Relaxed structures from a DFT study of these cases:
- a layer of atomic O on the Mo/Si-terminated tetragonal MoSi2(110) surface; 5.6 O atoms/nm²
- subsurface interstitial O under the Mo/Si-terminated tetragonal MoSi2(110) surface
- inward diffusion of O at the Mo/Si-terminated tetragonal MoSi2(110) surface
- outward diffusion of O at the Mo/Si-terminated tetragonal MoSi2(110) surface
- the transition state for diffusion of O into the Mo/Si-terminated tetragonal MoSi2(110) surface

They can include metastable forms, forms that only their symmetry keeps from distorting, and reference structures, such as a clean host or a free molecule. Many lattices were held, and may come from another functional. Learned potentials proposed many of the starting structures, and made any amorphous part.

A slab (18 Mo, 3 O and 36 Si atoms), relaxed in rev-vdW-DF2 with the first 18 atoms held:
57
Lattice="7.8727 0 0 -3.9298 6.8142 0 0 0 24.9" pbc="T T F"
Si -0.647 1.121 5.5
Mo 1.969 1.136 5.5
Si 4.585 1.15 5.5
Mo -1.965 3.407 5.5
Si 0.651 3.421 5.5
Si 3.292 3.393 5.5
Si -3.283 5.693 5.5
Si -0.642 5.664 5.5
Mo 1.974 5.678 5.5
Mo 0 0 7.773
Si 2.616 0.014 7.773
Si -1.318 2.286 7.773
Si 1.322 2.257 7.773
Mo 3.938 2.271 7.773
Si -2.612 4.529 7.773
Mo 0.004 4.543 7.773
Si 2.62 4.557 7.773
Si 1.327 6.8 7.773
Si -0.648 1.125 10.048
Mo 1.97 1.136 10.04
Si 4.588 1.147 10.048
Mo -1.965 3.407 10.04
Si 0.654 3.418 10.048
Si 3.29 3.396 10.048
Si -3.281 5.69 10.048
Si -0.644 5.668 10.048
Mo 1.974 5.679 10.04
Mo 0.002 0.001 12.309
Si 2.619 0.01 12.323
Si -1.315 2.282 12.323
Si 1.321 2.262 12.323
Mo 3.94 2.272 12.309
Si -2.613 4.533 12.323
Mo 0.006 4.544 12.309
Si 2.624 4.553 12.323
Si 1.325 6.805 12.323
Mo 1.951 1.125 14.581
Si 4.571 1.139 14.594
Si 7.209 1.115 14.594
Si 0.637 3.41 14.594
Si 3.275 3.386 14.594
Mo 5.89 3.397 14.581
Si -0.659 5.658 14.594
Mo 1.956 5.668 14.58
Si 4.576 5.681 14.594
Mo 0.097 0.056 16.751
Mo 4.036 2.328 16.75
Mo 0.102 4.599 16.75
Si 2.777 0.096 16.888
Si 5.408 0.085 16.887
Si -1.157 2.368 16.888
Si 1.474 2.356 16.888
Si -2.46 4.627 16.889
Si 2.781 4.638 16.887
O 1.594 0.919 18.035
O 5.533 3.191 18.035
O 1.602 5.464 18.034

A slab (18 Mo, 3 O and 36 Si atoms), relaxed in rev-vdW-DF2 with the first 18 atoms held:
57
Lattice="7.8727 0 0 -3.9298 6.8142 0 0 0 24.9" pbc="T T F"
Si -0.647 1.121 5.5
Mo 1.969 1.136 5.5
Si 4.585 1.15 5.5
Mo -1.965 3.407 5.5
Si 0.651 3.421 5.5
Si 3.292 3.393 5.5
Si -3.283 5.693 5.5
Si -0.642 5.664 5.5
Mo 1.974 5.678 5.5
Mo 0 0 7.773
Si 2.616 0.014 7.773
Si -1.318 2.286 7.773
Si 1.322 2.257 7.773
Mo 3.938 2.271 7.773
Si -2.612 4.529 7.773
Mo 0.004 4.543 7.773
Si 2.62 4.557 7.773
Si 1.327 6.8 7.773
Si -0.648 1.125 10.045
Mo 1.969 1.134 10.04
Si 4.587 1.144 10.046
Si 3.289 3.394 10.049
Mo 5.907 3.406 10.039
Si -3.281 5.69 10.045
Si -0.644 5.669 10.049
Mo 1.974 5.68 10.04
Si 0.653 3.419 10.051
Mo 0.004 0 12.31
Si 2.622 0.007 12.335
Si 1.323 2.258 12.325
Mo 3.933 2.267 12.308
Si 6.559 2.276 12.312
Si -2.617 4.537 12.308
Mo 0.007 4.543 12.31
Si 2.619 4.556 12.322
Si 1.319 6.805 12.33
Mo 5.9 3.408 14.526
Mo 1.977 1.123 14.629
Si 7.211 1.11 14.592
Si 4.593 1.154 14.628
Si 0.635 3.393 14.585
Si 3.281 3.405 14.561
Si -0.645 5.654 14.638
Mo 1.931 5.671 14.595
Si 4.588 5.687 14.591
Mo 4.06 2.407 16.737
Mo -3.891 6.808 16.727
Si -1.262 2.281 16.798
Mo 0.036 4.46 16.768
Si -2.525 4.554 16.816
Si 1.455 2.288 16.912
Si 2.773 4.537 16.855
Si -1.251 6.74 17.028
Si 1.509 6.71 17.042
O 4.09 0.611 17.882
O 1.518 0.855 18.022
O 1.658 5.244 18.073

A slab (18 Mo, 3 O and 36 Si atoms), relaxed in rev-vdW-DF2 with the first 18 atoms held:
57
Lattice="7.8727 0 0 -3.9298 6.8142 0 0 0 24.9" pbc="T T F"
Si -0.647 1.121 5.5
Mo 1.969 1.136 5.5
Si 4.585 1.15 5.5
Mo -1.965 3.407 5.5
Si 0.651 3.421 5.5
Si 3.292 3.393 5.5
Si -3.283 5.693 5.5
Si -0.642 5.664 5.5
Mo 1.974 5.678 5.5
Mo 0 0 7.773
Si 2.616 0.014 7.773
Si -1.318 2.286 7.773
Si 1.322 2.257 7.773
Mo 3.938 2.271 7.773
Si -2.612 4.529 7.773
Mo 0.004 4.543 7.773
Si 2.62 4.557 7.773
Si 1.327 6.8 7.773
Si -0.648 1.126 10.047
Mo 1.969 1.137 10.04
Si 4.587 1.146 10.047
Si 0.655 3.417 10.047
Si 3.289 3.396 10.049
Mo 5.907 3.406 10.039
Si -3.281 5.69 10.048
Mo 1.974 5.679 10.038
Si -0.644 5.667 10.052
Si 2.617 0.016 12.328
Si -1.31 2.276 12.324
Si 1.318 2.262 12.333
Mo 3.938 2.27 12.309
Si -2.611 4.533 12.316
Mo 0.006 4.544 12.307
Si 2.621 4.554 12.323
Mo -3.927 6.813 12.304
Si 1.323 6.806 12.32
Mo 1.952 1.137 14.611
Si 7.226 1.118 14.621
Si 4.588 1.16 14.601
Si 0.646 3.415 14.637
Si 3.295 3.377 14.586
Mo 5.913 3.394 14.564
Si -0.673 5.668 14.568
Mo 1.942 5.672 14.573
Si 4.587 5.663 14.583
Mo 0.059 4.649 16.737
Mo -3.893 6.752 16.701
Mo 4.025 2.322 16.766
Si 2.695 4.523 16.825
Si 6.529 2.187 16.904
Si -2.533 4.528 16.856
Si -1.187 6.813 16.887
Si 1.366 6.812 16.862
Si 1.442 2.197 17.071
O -0.007 2.817 17.887
O 1.584 0.716 18.063
O 1.776 5.468 18.051

A slab (18 Mo, 3 O and 36 Si atoms), relaxed in rev-vdW-DF2 with the first 18 atoms held:
57
Lattice="7.8727 0 0 -3.9298 6.8142 0 0 0 24.9" pbc="T T F"
Si -0.647 1.121 5.5
Mo 1.969 1.136 5.5
Si 4.585 1.15 5.5
Mo -1.965 3.407 5.5
Si 0.651 3.421 5.5
Si 3.292 3.393 5.5
Si -3.283 5.693 5.5
Si -0.642 5.664 5.5
Mo 1.974 5.678 5.5
Mo 0 0 7.773
Si 2.616 0.014 7.773
Si -1.318 2.286 7.773
Si 1.322 2.257 7.773
Mo 3.938 2.271 7.773
Si -2.612 4.529 7.773
Mo 0.004 4.543 7.773
Si 2.62 4.557 7.773
Si 1.327 6.8 7.773
Mo 1.967 1.133 10.038
Si 4.588 1.144 10.049
Si 7.222 1.126 10.045
Mo -1.962 3.407 10.038
Si 0.654 3.418 10.048
Si -3.282 5.691 10.048
Si -0.643 5.669 10.049
Mo 1.973 5.68 10.039
Si 3.29 3.394 10.055
Si 2.623 0.008 12.322
Si 1.321 2.262 12.321
Mo 3.933 2.27 12.303
Si 6.558 2.273 12.319
Mo 0.012 4.547 12.308
Si 5.254 4.533 12.31
Si 2.618 4.565 12.326
Si 1.323 6.809 12.345
Mo 3.938 6.812 12.306
Mo 5.883 3.39 14.52
Si -0.641 1.125 14.623
Mo 1.989 1.135 14.567
Si 0.641 3.39 14.595
Si 3.268 3.416 14.555
Si -3.269 5.689 14.567
Si -0.646 5.655 14.61
Si 4.591 1.155 14.674
Mo 1.942 5.697 14.656
Mo 0.144 0.011 16.73
Mo -0.06 4.451 16.717
Mo 3.942 2.415 16.753
Si -2.609 4.553 16.789
Si 1.335 2.235 16.871
Si 6.492 2.345 16.928
Si 2.665 4.534 16.87
Si -1.357 6.689 16.902
Si 1.271 6.639 17.23
O 3.812 0.615 17.939
O 6.452 0.824 17.899
O 1.558 5.181 18.124

A slab (18 Mo, 3 O and 36 Si atoms), relaxed in rev-vdW-DF2 with the first 18 atoms held:
57
Lattice="7.8727 0 0 -3.9298 6.8142 0 0 0 24.9" pbc="T T F"
Si -0.647 1.121 5.5
Mo 1.969 1.136 5.5
Si 4.585 1.15 5.5
Mo -1.965 3.407 5.5
Si 0.651 3.421 5.5
Si 3.292 3.393 5.5
Si -3.283 5.693 5.5
Si -0.642 5.664 5.5
Mo 1.974 5.678 5.5
Mo 0 0 7.773
Si 2.616 0.014 7.773
Si -1.318 2.286 7.773
Si 1.322 2.257 7.773
Mo 3.938 2.271 7.773
Si -2.612 4.529 7.773
Mo 0.004 4.543 7.773
Si 2.62 4.557 7.773
Si 1.327 6.8 7.773
Si -0.649 1.126 10.049
Mo 1.969 1.136 10.036
Si 4.587 1.145 10.047
Mo 5.907 3.407 10.035
Si -3.282 5.691 10.047
Mo 1.975 5.681 10.035
Si 0.654 3.42 10.053
Si 3.288 3.396 10.055
Si -0.643 5.669 10.051
Mo 0.004 0.005 12.303
Si 2.624 0.006 12.335
Si 1.323 2.26 12.322
Mo 3.936 2.265 12.306
Si 6.559 2.276 12.32
Si -2.618 4.54 12.305
Mo 0.006 4.544 12.305
Si 2.618 4.564 12.342
Si 1.321 6.807 12.323
Mo 5.888 3.413 14.515
Mo 1.982 1.133 14.588
Si 7.226 1.087 14.618
Si 0.637 3.394 14.591
Si 3.283 3.404 14.563
Si -3.27 5.702 14.6
Si -0.623 5.678 14.646
Mo 1.969 5.655 14.571
Si 4.604 1.142 14.656
Si -1.323 2.31 16.734
Mo 0.077 0.069 16.85
Mo 4.002 2.385 16.759
Mo -0.073 4.441 16.753
Si -2.617 4.542 16.802
Si 2.632 4.57 16.825
Si 1.387 2.252 16.866
Si -1.346 6.735 16.942
Si 5.527 0.073 17.751
O 3.908 0.579 18.001
O 1.43 5.197 18.055
O 6.82 0.477 18.657

A slab (18 Mo, 3 O and 36 Si atoms), relaxed in rev-vdW-DF2 with the first 18 atoms held:
57
Lattice="7.8727 0 0 -3.9298 6.8142 0 0 0 24.9" pbc="T T F"
Si -0.647 1.121 5.5
Mo 1.969 1.136 5.5
Si 4.585 1.15 5.5
Mo -1.965 3.407 5.5
Si 0.651 3.421 5.5
Si 3.292 3.393 5.5
Si -3.283 5.693 5.5
Si -0.642 5.664 5.5
Mo 1.974 5.678 5.5
Mo 0 0 7.773
Si 2.616 0.014 7.773
Si -1.318 2.286 7.773
Si 1.322 2.257 7.773
Mo 3.938 2.271 7.773
Si -2.612 4.529 7.773
Mo 0.004 4.543 7.773
Si 2.62 4.557 7.773
Si 1.327 6.8 7.773
Si -0.649 1.126 10.047
Mo 1.969 1.134 10.037
Mo -1.965 3.407 10.034
Si -3.28 5.69 10.047
Si -0.644 5.67 10.049
Mo 1.975 5.679 10.034
Si 4.586 1.146 10.051
Si 0.655 3.417 10.056
Si 3.289 3.395 10.052
Mo 0.004 0.002 12.301
Si 2.628 0.004 12.328
Si 1.328 2.26 12.332
Mo 3.931 2.266 12.31
Si 6.556 2.279 12.313
Mo 0.011 4.544 12.301
Si 5.251 4.536 12.305
Si 2.624 4.55 12.333
Si 1.319 6.81 12.328
Mo 5.896 3.42 14.513
Mo 1.981 5.694 14.514
Mo 1.978 1.119 14.597
Si 7.215 1.135 14.586
Si 4.598 1.154 14.62
Si 0.654 3.399 14.604
Si -3.253 5.67 14.585
Si 3.27 3.436 14.652
Si -0.627 5.667 14.655
O 2.131 5.674 16.714
Mo 0.04 0.014 16.757
Si 1.24 2.136 16.832
Si 6.487 2.237 16.77
Mo 3.949 2.357 16.82
Mo -0.117 4.374 16.773
Si 5.214 4.493 16.827
Si -1.383 6.655 16.921
Si 2.393 4.069 17.544
O 3.95 0.44 17.921
Si 1.594 6.559 18.249
O 1.267 4.866 18.665

A slab (18 Mo, 3 O and 36 Si atoms), relaxed in rev-vdW-DF2 with the first 18 atoms held:
57
Lattice="7.8727 0 0 -3.9298 6.8142 0 0 0 24.9" pbc="T T F"
Si -0.647 1.121 5.5
Mo 1.969 1.136 5.5
Si 4.585 1.15 5.5
Mo -1.965 3.407 5.5
Si 0.651 3.421 5.5
Si 3.292 3.393 5.5
Si -3.283 5.693 5.5
Si -0.642 5.664 5.5
Mo 1.974 5.678 5.5
Mo 0 0 7.773
Si 2.616 0.014 7.773
Si -1.318 2.286 7.773
Si 1.322 2.257 7.773
Mo 3.938 2.271 7.773
Si -2.612 4.529 7.773
Mo 0.004 4.543 7.773
Si 2.62 4.557 7.773
Si 1.327 6.8 7.773
Mo 1.964 1.132 10.042
Mo -1.961 3.407 10.045
Si 0.653 3.415 10.043
Si 3.292 3.396 10.038
Si -3.283 5.692 10.049
Si -0.644 5.667 10.041
Mo 1.975 5.68 10.044
Si 4.59 1.147 10.05
Si 7.223 1.122 10.051
Si 2.617 0.018 12.303
Si -1.312 2.275 12.327
Si 1.325 2.258 12.331
Mo 3.932 2.279 12.297
Si -2.619 4.541 12.32
Mo 0.02 4.546 12.305
Si 2.626 4.545 12.298
Si 1.328 6.797 12.341
Mo 3.933 6.807 12.331
Si 4.574 1.202 14.537
Mo 5.9 3.41 14.533
Si -0.715 5.65 14.533
Mo 1.998 1.149 14.585
Si 0.648 3.393 14.572
Si 3.295 3.425 14.617
Si -0.639 1.116 14.679
Si -3.279 5.71 14.651
Mo 1.974 5.702 14.674
O 1.019 6.565 16.343
Mo 0.075 4.587 16.642
Mo 4.023 2.283 16.774
Mo 0.118 0.021 16.853
Si 1.345 2.246 16.863
Si -1.245 2.337 16.916
Si -2.482 4.531 16.857
Si 2.846 4.482 17.035
Si 2.611 0.011 17.195
Si 1.648 6.759 17.95
O 1.555 5.016 18.206
O 3.972 0.602 18.333

A slab (18 Mo, 3 O and 36 Si atoms), relaxed in rev-vdW-DF2 with the first 18 atoms held:
57
Lattice="7.8727 0 0 -3.9298 6.8142 0 0 0 24.9" pbc="T T F"
Si -0.647 1.121 5.5
Mo 1.969 1.136 5.5
Si 4.585 1.15 5.5
Mo -1.965 3.407 5.5
Si 0.651 3.421 5.5
Si 3.292 3.393 5.5
Si -3.283 5.693 5.5
Si -0.642 5.664 5.5
Mo 1.974 5.678 5.5
Mo 0 0 7.773
Si 2.616 0.014 7.773
Si -1.318 2.286 7.773
Si 1.322 2.257 7.773
Mo 3.938 2.271 7.773
Si -2.612 4.529 7.773
Mo 0.004 4.543 7.773
Si 2.62 4.557 7.773
Si 1.327 6.8 7.773
Si -0.648 1.123 10.046
Mo 1.965 1.132 10.043
Si 4.587 1.145 10.049
Mo -1.96 3.408 10.043
Si 0.652 3.418 10.05
Si 3.289 3.396 10.038
Si -3.281 5.691 10.045
Si -0.643 5.667 10.046
Mo 1.974 5.679 10.044
Si 2.621 0.004 12.317
Si 1.323 2.261 12.33
Mo 3.933 2.276 12.295
Si 6.553 2.283 12.31
Si -2.619 4.541 12.319
Mo 0.018 4.548 12.323
Si 2.628 4.546 12.302
Si 1.328 6.791 12.338
Mo 3.933 6.804 12.32
Si 4.57 1.183 14.516
Mo 5.874 3.408 14.534
Mo 1.968 1.141 14.556
Si -0.622 1.161 14.589
Si 0.636 3.408 14.606
Si 3.273 3.399 14.605
Si -3.266 5.689 14.621
Si -0.667 5.671 14.653
Mo 1.959 5.695 14.677
O 1.578 6.781 16.453
Mo -0.008 4.48 16.747
Mo 7.804 0.02 16.759
Si 1.358 2.156 16.832
Mo 4.03 2.189 16.764
Si -1.247 2.36 16.916
Si -2.582 4.494 16.852
Si 2.738 4.352 17.019
Si -1.32 6.751 17.136
O 1.507 4.967 18.237
Si 1.606 6.707 18.188
O 3.957 0.551 18.366

A slab (18 Mo, 3 O and 36 Si atoms), relaxed in rev-vdW-DF2 with the first 18 atoms held:
57
Lattice="7.8727 0 0 -3.9298 6.8142 0 0 0 24.9" pbc="T T F"
Si -0.647 1.121 5.5
Mo 1.969 1.136 5.5
Si 4.585 1.15 5.5
Mo -1.965 3.407 5.5
Si 0.651 3.421 5.5
Si 3.292 3.393 5.5
Si -3.283 5.693 5.5
Si -0.642 5.664 5.5
Mo 1.974 5.678 5.5
Mo 0 0 7.773
Si 2.616 0.014 7.773
Si -1.318 2.286 7.773
Si 1.322 2.257 7.773
Mo 3.938 2.271 7.773
Si -2.612 4.529 7.773
Mo 0.004 4.543 7.773
Si 2.62 4.557 7.773
Si 1.327 6.8 7.773
Si -0.65 1.125 10.043
Mo 1.969 1.135 10.037
Mo -1.964 3.408 10.035
Si -3.281 5.69 10.046
Mo 1.973 5.68 10.04
Si 4.586 1.143 10.052
Si 0.653 3.421 10.051
Si 3.288 3.396 10.05
Si -0.643 5.669 10.054
Si 2.623 0.002 12.346
Si -1.311 2.28 12.305
Si 1.318 2.268 12.313
Mo 3.932 2.269 12.305
Si -2.614 4.537 12.301
Mo 0.012 4.546 12.317
Si 2.617 4.556 12.334
Si 1.322 6.803 12.337
Mo 3.941 6.813 12.301
Mo 1.975 1.118 14.528
Mo 5.888 3.391 14.512
Si -0.656 1.138 14.575
Si 4.594 1.141 14.619
Si 0.668 3.392 14.619
Si 3.261 3.407 14.58
Si -3.258 5.665 14.562
Mo 1.973 5.697 14.632
Si -0.641 5.662 14.683
Mo 0.092 0.069 16.715
O 2.134 0.972 16.736
Mo 3.981 2.328 16.766
Si 6.496 2.282 16.753
Mo -0.03 4.418 16.819
Si -2.573 4.52 16.777
Si 2.823 4.542 16.878
Si 1.615 6.649 17.216
Si -1.127 6.418 17.588
Si 0.775 2.247 17.907
O 4.23 0.622 18.043
O 1.657 5.109 18.092

A slab (18 Mo, 3 O and 36 Si atoms), relaxed in rev-vdW-DF2 with the first 18 atoms held:
57
Lattice="7.8727 0 0 -3.9298 6.8142 0 0 0 24.9" pbc="T T F"
Si -0.647 1.121 5.5
Mo 1.969 1.136 5.5
Si 4.585 1.15 5.5
Mo -1.965 3.407 5.5
Si 0.651 3.421 5.5
Si 3.292 3.393 5.5
Si -3.283 5.693 5.5
Si -0.642 5.664 5.5
Mo 1.974 5.678 5.5
Mo 0 0 7.773
Si 2.616 0.014 7.773
Si -1.318 2.286 7.773
Si 1.322 2.257 7.773
Mo 3.938 2.271 7.773
Si -2.612 4.529 7.773
Mo 0.004 4.543 7.773
Si 2.62 4.557 7.773
Si 1.327 6.8 7.773
Si -0.649 1.125 10.047
Mo 1.968 1.136 10.036
Mo -1.963 3.408 10.035
Si 0.654 3.418 10.049
Si -3.281 5.689 10.047
Si -0.643 5.669 10.046
Mo 1.974 5.678 10.037
Si 4.587 1.147 10.053
Si 3.289 3.396 10.055
Si 2.624 0.008 12.316
Si 1.323 2.267 12.318
Mo 3.934 2.271 12.312
Si 6.554 2.275 12.317
Mo 0.008 4.545 12.305
Si 5.252 4.533 12.309
Si 2.625 4.551 12.348
Si 1.322 6.81 12.329
Mo 3.942 6.812 12.302
Mo 5.906 3.407 14.537
Si -0.651 1.148 14.583
Mo 1.972 1.147 14.558
Si 4.595 1.139 14.633
Si 0.668 3.401 14.601
Si 4.611 5.646 14.584
Si -0.654 5.683 14.593
Mo 1.986 5.681 14.553
Si 3.298 3.394 14.67
Mo 0.025 0.032 16.713
Mo -0.047 4.522 16.714
O 2.058 5.489 16.726
Si -1.252 2.31 16.794
Si -1.392 6.767 16.819
Mo 4.045 2.119 16.936
Si 1.302 2.192 16.876
Si 5.262 4.502 16.862
Si 2.688 4.066 17.629
O 4.666 0.613 18.446
Si 2.108 6.567 18.391
O 2.16 4.943 19.005

A slab (18 Mo, 3 O and 36 Si atoms), relaxed in rev-vdW-DF2 with the first 18 atoms held:
57
Lattice="7.8727 0 0 -3.9298 6.8142 0 0 0 24.9" pbc="T T F"
Si -0.647 1.121 5.5
Mo 1.969 1.136 5.5
Si 4.585 1.15 5.5
Mo -1.965 3.407 5.5
Si 0.651 3.421 5.5
Si 3.292 3.393 5.5
Si -3.283 5.693 5.5
Si -0.642 5.664 5.5
Mo 1.974 5.678 5.5
Mo 0 0 7.773
Si 2.616 0.014 7.773
Si -1.318 2.286 7.773
Si 1.322 2.257 7.773
Mo 3.938 2.271 7.773
Si -2.612 4.529 7.773
Mo 0.004 4.543 7.773
Si 2.62 4.557 7.773
Si 1.327 6.8 7.773
Mo 1.97 1.139 10.033
Si 7.218 1.132 10.034
Si 3.293 3.377 10.031
Mo 5.906 3.406 10.042
Si -3.277 5.69 10.034
Mo 1.969 5.681 10.03
Si 4.589 1.128 10.064
Si 0.645 3.425 10.06
Si -0.636 5.666 10.062
Mo 0.039 0.046 12.234
Si 2.653 4.546 12.237
Si 2.6 0.001 12.323
Mo 3.926 2.218 12.295
Si 1.321 2.299 12.336
Si 6.539 2.252 12.316
Si 5.227 4.527 12.312
Mo -0.01 4.55 12.355
Si 1.343 6.762 12.457
O 2.929 4.659 14.102
Mo 5.815 3.34 14.541
Si 7.07 1.018 14.594
Mo 1.809 1.116 14.638
Si 3.273 3.078 14.636
Si 0.431 3.298 14.636
Si -0.905 5.648 14.623
Si 4.493 5.667 14.556
Si 4.501 1.078 14.737
Mo 1.482 5.686 15.048
Mo 3.812 2.363 16.845
Mo -0.143 4.465 16.761
Si 5.111 4.491 16.833
Mo 3.793 6.755 16.753
Si 6.39 2.208 16.897
Si 1.13 2.159 16.974
Si -1.567 6.677 17.006
Si 2.58 4.48 17.188
Si 1.307 6.655 17.419
O 3.721 0.525 17.997
O 1.293 5.086 18.307

A slab (18 Mo, 3 O and 36 Si atoms), relaxed in rev-vdW-DF2 with the first 18 atoms held:
57
Lattice="7.8727 0 0 -3.9298 6.8142 0 0 0 24.9" pbc="T T F"
Si -0.647 1.121 5.5
Mo 1.969 1.136 5.5
Si 4.585 1.15 5.5
Mo -1.965 3.407 5.5
Si 0.651 3.421 5.5
Si 3.292 3.393 5.5
Si -3.283 5.693 5.5
Si -0.642 5.664 5.5
Mo 1.974 5.678 5.5
Mo 0 0 7.773
Si 2.616 0.014 7.773
Si -1.318 2.286 7.773
Si 1.322 2.257 7.773
Mo 3.938 2.271 7.773
Si -2.612 4.529 7.773
Mo 0.004 4.543 7.773
Si 2.62 4.557 7.773
Si 1.327 6.8 7.773
Mo 1.969 1.132 10.038
Si 4.601 1.124 10.021
Mo -1.962 3.405 10.035
Si 3.279 3.417 10.022
Mo 1.975 5.679 10.044
Si -0.646 1.123 10.059
Si 0.652 3.418 10.062
Si -3.281 5.691 10.061
Si -0.644 5.667 10.06
Mo 3.932 2.285 12.149
Mo 0.022 0.012 12.345
Si 1.309 2.273 12.335
Si 6.565 2.263 12.329
Mo -0.016 4.529 12.336
Si -2.625 4.553 12.33
Si 2.624 4.55 12.348
Si -1.3 6.809 12.342
Si 5.239 0.011 12.369
O 3.817 2.392 14.189
Si 0.636 3.37 14.605
Mo 5.882 3.382 14.595
Si -3.277 5.683 14.633
Si -0.646 5.66 14.644
Mo 1.936 5.706 14.595
Si -0.64 1.116 14.651
Mo 1.978 1.115 14.654
Si 4.672 1.065 15.139
Si 3.127 3.665 15.351
Mo 0.018 4.41 16.757
Mo -3.837 6.783 16.832
Si -2.477 4.531 16.886
Si -1.24 2.19 16.957
Si -1.267 6.685 17.026
Si 1.326 2.156 17.105
Mo 4.057 2.437 17.2
Si 1.534 6.532 17.321
Si 3.176 4.631 17.997
O 4.005 0.465 18.074
O 1.446 5.036 18.238

A slab (18 Mo, 3 O and 36 Si atoms), relaxed in rev-vdW-DF2 with the first 18 atoms held:
57
Lattice="7.8727 0 0 -3.9298 6.8142 0 0 0 24.9" pbc="T T F"
Si -0.647 1.121 5.5
Mo 1.969 1.136 5.5
Si 4.585 1.15 5.5
Mo -1.965 3.407 5.5
Si 0.651 3.421 5.5
Si 3.292 3.393 5.5
Si -3.283 5.693 5.5
Si -0.642 5.664 5.5
Mo 1.974 5.678 5.5
Mo 0 0 7.773
Si 2.616 0.014 7.773
Si -1.318 2.286 7.773
Si 1.322 2.257 7.773
Mo 3.938 2.271 7.773
Si -2.612 4.529 7.773
Mo 0.004 4.543 7.773
Si 2.62 4.557 7.773
Si 1.327 6.8 7.773
Mo 1.973 1.148 10.037
Si 3.282 3.405 10.017
Si -3.278 5.688 10.038
Si -0.633 5.66 10.031
Mo 1.985 5.672 10.043
Si -0.647 1.129 10.054
Si 4.586 1.151 10.061
Si 0.652 3.423 10.051
Mo 5.896 3.406 10.057
Si -1.361 6.772 12.241
Mo 0.027 0.017 12.311
Si 1.321 2.281 12.303
Si 5.263 4.523 12.335
Mo 0.017 4.567 12.315
Si 1.37 6.768 12.29
Si -1.316 2.282 12.365
Mo 3.961 2.264 12.366
Si 2.647 4.553 12.368
O 4.066 1.032 14.025
Si -0.56 1.157 14.563
Mo 2.08 1.201 14.554
Mo -1.919 3.453 14.591
Mo 2.097 5.638 14.613
Si -3.202 5.728 14.637
Si 0.724 3.45 14.657
Si 3.378 3.476 14.712
Si -0.611 5.619 14.652
Si 5.096 1.024 15.389
Mo 0.139 0.162 16.75
Mo 0.073 4.621 16.818
Si 2.692 0.097 16.871
Si -1.081 2.459 16.874
Si -2.503 4.659 16.947
Si 2.775 4.713 16.937
Si 1.472 2.328 16.953
Mo 4.133 2.37 17.1
O 1.595 5.3 18.225
Si 6.016 0.142 18.254
O 4.78 1.112 18.693

A slab (18 Mo, 3 O and 36 Si atoms), relaxed in rev-vdW-DF2 with the first 18 atoms held:
57
Lattice="7.8727 0 0 -3.9298 6.8142 0 0 0 24.9" pbc="T T F"
Si -0.647 1.121 5.5
Mo 1.969 1.136 5.5
Si 4.585 1.15 5.5
Mo -1.965 3.407 5.5
Si 0.651 3.421 5.5
Si 3.292 3.393 5.5
Si -3.283 5.693 5.5
Si -0.642 5.664 5.5
Mo 1.974 5.678 5.5
Mo 0 0 7.773
Si 2.616 0.014 7.773
Si -1.318 2.286 7.773
Si 1.322 2.257 7.773
Mo 3.938 2.271 7.773
Si -2.612 4.529 7.773
Mo 0.004 4.543 7.773
Si 2.62 4.557 7.773
Si 1.327 6.8 7.773
Mo 1.964 1.132 10.043
Si 7.223 1.122 10.046
Mo -1.96 3.408 10.042
Si 0.653 3.417 10.043
Si 3.291 3.396 10.041
Si -0.643 5.667 10.043
Mo 1.975 5.679 10.046
Si 4.59 5.691 10.046
Si 4.588 1.148 10.053
Si 2.619 0.015 12.305
Si 1.322 2.266 12.323
Mo 3.935 2.279 12.301
Si 6.557 2.277 12.317
Mo 0.019 4.544 12.312
Si 2.627 4.545 12.311
Si 5.252 4.536 12.317
Si 1.329 6.793 12.343
Mo 3.931 6.807 12.325
Si 4.573 1.189 14.54
Mo 5.894 3.408 14.538
Si -0.64 1.132 14.628
Mo 1.993 1.158 14.555
Si 0.652 3.41 14.597
Si 3.292 3.41 14.641
Si -0.707 5.657 14.556
Si 4.586 5.683 14.615
Mo 1.95 5.705 14.694
O 1.093 6.597 16.442
Mo 0.052 4.611 16.702
Mo 0.056 0.019 16.76
Mo 4.063 2.128 16.851
Si 1.372 2.227 16.851
Si -1.171 2.335 16.881
Si -2.52 4.47 16.857
Si -1.426 6.771 16.907
Si 2.83 4.411 17.095
Si 1.812 6.744 18.04
O 1.597 5.002 18.281
O 4.594 0.937 18.623

A slab (18 Mo, 3 O and 36 Si atoms), relaxed in rev-vdW-DF2 with the first 18 atoms held:
57
Lattice="7.8727 0 0 -3.9298 6.8142 0 0 0 24.9" pbc="T T F"
Si -0.647 1.121 5.5
Mo 1.969 1.136 5.5
Si 4.585 1.15 5.5
Mo -1.965 3.407 5.5
Si 0.651 3.421 5.5
Si 3.292 3.393 5.5
Si -3.283 5.693 5.5
Si -0.642 5.664 5.5
Mo 1.974 5.678 5.5
Mo 0 0 7.773
Si 2.616 0.014 7.773
Si -1.318 2.286 7.773
Si 1.322 2.257 7.773
Mo 3.938 2.271 7.773
Si -2.612 4.529 7.773
Mo 0.004 4.543 7.773
Si 2.62 4.557 7.773
Si 1.327 6.8 7.773
Mo 1.968 1.135 10.035
Si 7.222 1.125 10.047
Si 0.652 3.422 10.047
Mo 5.906 3.409 10.032
Si -0.645 5.669 10.049
Mo 1.974 5.681 10.038
Si 4.59 5.69 10.045
Si 4.586 1.145 10.051
Si 3.29 3.395 10.059
Mo 0.008 0.006 12.305
Si 2.626 0.007 12.336
Si 1.323 2.264 12.301
Mo 3.937 2.264 12.309
Si 6.551 2.277 12.313
Mo -0.003 4.541 12.304
Si 5.254 4.534 12.305
Si 2.615 4.557 12.343
Si 1.318 6.807 12.336
Mo 5.9 3.418 14.529
Mo 1.998 1.133 14.586
Si 7.189 1.099 14.57
Si 0.661 3.395 14.57
Si 3.294 3.393 14.585
Mo 1.964 5.637 14.554
Si -0.63 5.658 14.621
Si 4.567 5.69 14.589
Si 4.61 1.145 14.735
Mo 7.814 0.047 16.738
Si -1.234 2.323 16.733
Mo -0.009 4.486 16.787
Si -2.594 4.557 16.818
Si 2.368 0.144 16.855
Si 1.329 2.299 16.869
Mo 4.024 2.353 16.926
Si 2.745 4.599 16.902
O -0.228 6.342 17.672
Si 5.451 0.009 17.899
O 1.596 4.996 18.198
O 4.839 1.416 18.577
